Calculated properties

shorted LaNiO₃(001)/KNbO₃(001)/LaNiO₃(001) MFM stack (tetragonal P4mm ferroelectric, LaO electrode termination), single-domain NbO₂-terminated slab, 17 cation layers thick, cubic perovskite LaNiO₃ constrained to the slab's in-plane lattice, abrupt contacts | spin-polarized r2SCAN+rVV10 on geometries relaxed without spin (remark: the same calculation in HSE06 missed its lab check; sensitive to the k-mesh; carriers spilled into the film in r2SCAN+rVV10, so barriers and fields reflect a pinned band edge, not the interface; rough, as the potential in the film isn't linear) | n-type Schottky barrier with polarisation pointing away from the interface -0.34 eV | φ_Bn at the interface where P points from the film into the electrode -0.36 eV | hole barrier height for polarization directed away from the interface 2.31 eV | E_F − E_V at the interface that the polarisation points towards 2.32 eV
h-BN-like GaN with 4.17% B substitution on the cation sublattice, layers constrained to be planar, in-plane lattice fixed to that of wurtzite (0001) at +2% biaxial strain, one Ga₄₆B₂N₄₈ special quasirandom structure | HSE06 on r2SCAN+rVV10 geometries (remark: not checked against measurements) | valence band maximum relative to that of the wurtzite film, aligned at the anions 0.16 eV | lowest unoccupied eigenvalue with the wurtzite film's set to zero (anion alignment) 0.15 eV
methylated amorphous SiO2 (a model of SiOCH), with 2.8 Si-CH3 and 1.4 OH per nm², carrying the product of O-H* + Ru(dmbd)(CO)3 → O-Ru(CO)3(dmbd·H)*, reaction Ru(CO)3(dmbd·H)* + H2 → RuH(CO)3(dmbd·H)* + H* (with that H on an atom that held the fragment), 1.45 nm² supercell, gas pressure 10 Pa | transition-state theory on optB88-vdW//r2SCAN+rVV10 (remark: not checked against measurements; one patch of a glass that a learned potential made; the slab may have a lower form; with estimated vibrations) | log10 k_fwd (k_fwd in s⁻¹, adsorbed reactant) at 250 °C -0.6
isolated neutral Kr–Sn diatomic system, lowest electronic state found, head-on collision, vs. center-of-mass energy | scalar-relativistic MP2 (remark: not checked against measurements) | distance of closest approach r_0 at E = 1000 eV 0.681 Å | distance of closest approach r_0 at E = 3000 eV 0.4786 Å
amorphous oxide with a metal composition of In:Ga:Zn = 2:2:1, Ga atom (bonded to 5 O at 1.88 to 2.09 Å), melt-quench model no. 2, without defects | HSE06 on r2SCAN geometries (remark: such values missed their lab check; a learned potential made the glass) | ⁷¹Ga quadrupolar coupling constant C_Q -12.0 MHz
gaseous SiHBr, name: bromosilylene | r2SCAN-D4//ωB97X-D3(BJ) (remark: this method's mean absolute error is over its lab check's limit) | vertical IE 9.07 eV
wurtzite BeO, 180° domain wall, (213̄0) wall plane, IDB* model, kink interval 2½ cells, step mechanism: kink motion, biaxial strain (in the plane perpendicular to the polarization axis): +2% | HSE06 on r2SCAN+rVV10 geometries (remark: not checked against measurements; small changes of the gap are unreliable) | theoretical VBM–CBM gap (of a single domain, on the supercell's k-mesh) 9.2 eV | theoretical VBM–CBM gap (with the walls, on the supercell's k-mesh) 9.1 eV | VBM shift relative to a single domain 0.06 eV | E_c − E_c(single domain) -0.02 eV
sublimation 1/2 Cu2(iPr-amd)2(s) → CuC8H17N2(g), C2/c molecular crystal with 4 formula units in the primitive unit cell | rev-vdW-DF2 (remark: this method missed its lab check on differences between like compounds) | Δ_subE_ZPE -8.4 kJ mol⁻¹